Calculated properties

## Ba2SnTeS5 (space group Cmc21), 119Sn Mössbauer effect
r2SCAN+rVV10 results
Sn isomer shift relative to CaSnO3 or SnO2: 2.03 mm/s
Mössbauer quadrupole splitting of tin: 0.72 mm/s
EFG V_zz (Sn): -7.85 ×10²¹ V/m²
EFG asymmetry parameter η at the Sn site: 0.83

## palladium tin telluride Pd6SnTe (space group P4/mmm), 119Sn Mössbauer effect
DFT-r2SCAN results
Sn isomer shift relative to CaSnO3 or SnO2: 1.64 mm/s
Mössbauer quadrupole splitting of tin: 0.20 mm/s
EFG V_zz (Sn): -2.43 ×10²¹ V/m²
EFG asymmetry parameter η at the Sn site: 0.00

## Hf-Ti-Sn compound HfTiSn (space group P4/nmm), 119Sn Mössbauer effect
DFT-r2SCAN results
Sn isomer shift relative to CaSnO3 or SnO2: 1.60 mm/s

## Y-Mg-Au-Sn compound YMg2Au4Sn (space group R-3m), 119Sn Mössbauer effect
DFT-r2SCAN results
Sn isomer shift relative to CaSnO3 or SnO2: 2.22 mm/s
Mössbauer quadrupole splitting of tin: -0.53 mm/s
EFG V_zz (Sn): 6.40 ×10²¹ V/m²
EFG asymmetry parameter η at the Sn site: 0.00

## Sc4SnBiTe2 (space group P2/m), 119Sn Mössbauer spectrum
r2SCAN+rVV10 results
Sn isomer shift relative to CaSnO3 or SnO2: 1.88 mm/s
Mössbauer quadrupole splitting of tin: 0.04 mm/s
EFG V_zz (Sn): -0.49 ×10²¹ V/m²
EFG asymmetry parameter η at the Sn site: 0.36

## SnV5(PO4)6 (space group P1), 119Sn Mössbauer effect
DFT-r2SCAN results
Sn isomer shift relative to CaSnO3 or SnO2: -0.22 mm/s
Mössbauer quadrupole splitting of tin: -0.16 mm/s
EFG V_zz (Sn): 1.86 ×10²¹ V/m²
EFG asymmetry parameter η at the Sn site: 0.55

## palladium tin arsenide Pd8Sn2As (space group P4/mmm), 119Sn Mössbauer effect
DFT-r2SCAN results
Sn isomer shift relative to CaSnO3 or SnO2: 1.64 mm/s
Mössbauer quadrupole splitting of tin: 0.06 mm/s
EFG V_zz (Sn): -0.77 ×10²¹ V/m²
EFG asymmetry parameter η at the Sn site: 0.00

## Ag-Zn-Sn compound Ag5Zn2Sn (space group I4/mmm), 119Sn Mössbauer effect
DFT-r2SCAN results
Sn isomer shift relative to CaSnO3 or SnO2: 1.94 mm/s
Mössbauer quadrupole splitting of tin: 0.18 mm/s
EFG V_zz (Sn): -2.17 ×10²¹ V/m²
EFG asymmetry parameter η at the Sn site: 0.00